Simulation summary

* reaction Ru(EtCp)2* → Ru(EtCp)* + (EtCp)* on Ru(10-15) precovered with 11.8 H per nm², cell cross-section 1.69 nm^2: r2SCAN+rVV10//rev-vdW-DF2 (remark: the same calculation in rev-vdW-DF2 missed its lab check on clean surfaces' barriers) ETS relative to the gas-phase reactant -1.73 eV, coverage-induced shift of the transition-state energy from its clean-surface value, both relative to the gas phase 1.84 eV
* elementary step MoOCl4* → MoCl4* + O* on CO-covered Mo(321) with 7.2 preadsorbed CO per nm², cell cross-section 1.11 nm^2: rev-vdW-DF2 (remark: this method missed its lab check on clean surfaces' barriers; the saddle has no imaginary mode on a rigid slab; the layer rearranges into a higher form than its reference, and a lower one may exist; any barrier to entering the layer is left out; further bonds break past the saddle) ETS relative to the gas-phase reactant -4.33 eV
* the reaction CH3OH* → CH2OH* + H* on Rh(111) precovered with 1.3 acac per nm², 1.57 nm² cell, acac: acetylacetonate: rev-vdW-DF2 (remark: this method missed its lab check on clean surfaces' barriers; any barrier to entering the layer is left out) ETS relative to the gas-phase reactant -0.19 eV
* SiH2I2(ads) → SiHI2(ads) + H(ads) on Si-terminated tetragonal WSi2(112), CO-precovered at 9.6 nm⁻², cell cross-section 1.24 nm^2: RPBE//rev-vdW-DF2 (remark: the layer has a lower arrangement that the search missed; the surface itself rearranges; counts from the reactant's rearranged layer; the search may have missed a lower arrangement of the layer; may include a further rebuilding of the surface; the layer is metastable; only an estimate, as no saddle converged; the top lies below the separated reactants or products) ETS relative to the gas-phase reactant 1.83 eV